First-principles data

[r²SCAN] ZrSiO4 (space group I41/amd), interstitial W: tungsten Bader net charge at a total defect charge of +6 = 3.06 e, tungsten Bader net charge at a total defect charge of +5 = 2.71 e, tungsten Bader net charge at a total defect charge of +2 = 1.63 e, tungsten Bader net charge at a total defect charge of +1 = 1.28 e, tungsten Bader net charge at a total defect charge of 0 = 0.90 e, tungsten Bader net charge at a total defect charge of -1 = 0.56 e
[r²SCAN+rVV10] indium-doped AlN, hexagonal BN-like polymorph with planarity enforced, 8.33% cation-site doping, pinned to the wurtzite polymorph's (0001) surface mesh, biaxial in-plane strain of -3%, cation disorder from a single Al44In4N48 SQS: crystal volume per cation-sublattice site = 20.00 Å3, c-to-a ratio = 1.637, mean in-plane stress (tensile positive) = -45.5 GPa